Q: What does RPBE give for Cr at the Σ19 (116)[1-10] symmetric tilt grain boundary in bcc Mo (A = 0.61 nm² per solute) (remark: the same calculation in r2SCAN missed its lab check)?
A: The segregation energy from a substitutional site in bulk Mo (negative if bound) (most stable site) is -0.86 eV.

Q: What does r2SCAN meta-GGA give for Zn at the coincidence interface of Mo(110) with Ti-terminated TiN(111) (one solute atom per 0.98 nm², matched at 14:13 surface cells, rotated by 0.8°, TiN strained by 0.2% and -2.7%) (remark: not checked against measurements; an idealized interface, with no sites tried inside the TiN)?
A: The segregation energy from a substitutional site in bulk Mo (negative if bound) (most stable site) is -0.33 eV.